{"formula": "thermal atomic layer deposition of RuAl from RuCl4 followed by AlH(CH3)2 on the mixed Al/Ru-terminated RuAl(110) surface", "case": "doses: 10 Pa for 2 s then 100 Pa for 10 s, with 5 s purges", "xc": "a mean-field microkinetic model on rev-vdW-DF2 (worse than guessing on published processes)", "remark": "this model missed its lab check; growth from the precursor alone may be false; some by-products' volatility is assumed; saturation is unsure, as dense layers rebuild the surface; no growth of RuAl, with solid C favoured; that may be false, as this functional puts deposition too far uphill; the outcome rests on a by-product's vapour pressure, which is very unsure", "net Al growth per cycle (400 °C) [atoms/nm²]": 0.00, "net Ru growth per cycle (400 °C) [atoms/nm²]": 0.00}
{"formula": "thermal ALD of CuAl2 on Al/Cu-terminated θ-CuAl2(101) from Cu(hfac)(vtms), then AlCl3, then H2", "case": "doses: 10 Pa for 2 s then 100 Pa for 10 s then 100 Pa for 10 s, with 5 s purges, hfac: hexafluoroacetylacetonate, vtms: vinyltrimethylsilane, SiC5H12", "xc": "a mean-field microkinetic model on rev-vdW-DF2 (worse than guessing on published processes)", "remark": "this model missed its lab check; the precursor already loosens a ligand as it lands; the model has no sink for the precursor's carbon, so any that stays limits growth; saturation is unsure, as dense layers rebuild the surface; no growth of CuAl2, with solid AlF3 favoured; that may be false, as this functional puts deposition too far uphill", "net Al growth per cycle (100 °C) [atoms/nm²]": 0.00, "net Cu growth per cycle (100 °C) [atoms/nm²]": 0.00}
{"formula": "Ni(CH2CHCH2)2/Al(CH3)3 thermal ALD of NiAl (Ni(CH2CHCH2)2 dosed first) on Al-terminated NiAl(100)", "case": "doses: 10 Pa for 2 s then 100 Pa for 10 s, with 5 s purges", "xc": "a mean-field microkinetic model on RPBE//rev-vdW-DF2 (worse than guessing on published processes)", "remark": "this model missed its lab check; growth from the precursor alone may be false; the model has no sink for the precursor's carbon, so any that stays limits growth; no growth of NiAl, with solid C favoured; that may be false, as this functional puts deposition too far uphill; the co-reactant alone keeps depositing its own metal", "net Al growth per cycle (300 °C) [atoms/nm²]": 0.27, "net Ni growth per cycle (300 °C) [atoms/nm²]": 0.00}
{"formula": "thermal ALD of CuAl on Al/Cu-terminated η2-CuAl(001) (axes b < c < a) from Cu(hfac)2, then Al(CH3)3", "case": "doses: 10 Pa for 2 s then 100 Pa for 10 s, with 5 s purges, hfac: hexafluoroacetylacetonate", "xc": "a mean-field microkinetic model on optB88-vdW//rev-vdW-DF2 (worse than guessing on published processes)", "remark": "this model missed its lab check; the precursor already loosens a ligand as it lands; the model has no sink for the precursor's carbon, so any that stays limits growth; saturation is unsure, as dense layers rebuild the surface; no growth of CuAl, with solid Al2O3 favoured; that may be false, as this functional puts deposition too far uphill", "net Al growth per cycle (100 °C) [atoms/nm²]": 0.00, "net Cu growth per cycle (100 °C) [atoms/nm²]": 0.00, "net Al growth per cycle (200 °C) [atoms/nm²]": 0.00, "net Cu growth per cycle (200 °C) [atoms/nm²]": 0.00, "net Al growth per cycle (300 °C) [atoms/nm²]": 0.00, "net Cu growth per cycle (300 °C) [atoms/nm²]": 0.00}